Formula; Space group; System; Theory; Lowest zone-center optical phonon frequency (negative if imaginary) [1/cm]
CrSe2; P63/mmc; +2% biaxial strain in the (0001) plane, other dimensions held; r²SCAN+rVV10; 22.80